crystal & case & method & entropy at 298 K and 1 bar relative to the separated reactants [J/(mol K)] & total Hirshfeld charge on the first reactant's atoms [e] \\
\hline
reactant complex of the gas-phase ligand exchange MoCp2Cl2 + AlH3 → MoHCp2Cl + AlH2Cl & total electron spin 0 & ωB97X-D3(BJ) & -159.0 & 0.36 \\